DFT results

We ran rev-vdW-DF2 on BO surface species on a NbSi2(10-12) slab with silicon termination and found that its nearest-neighbour B_ads–Nb_surf distance is 2.22 Å, its nearest-neighbour B_ads–Si_surf distance is 2.26 Å, its nearest-neighbour O_ads–Si_surf distance is 1.84 Å, its nearest-neighbour O_ads–Nb_surf distance is 2.33 Å and its d_B–O of the adsorbed species is 1.37 Å.